{"compound": "monoclinic Ba2BiTaO6", "space_group": "C2/m, no. 12", "system": "lutetium on the barium site (LuBa), 1 out of 6", "method": "r²SCAN", "substitution energy [eV]": 0.59}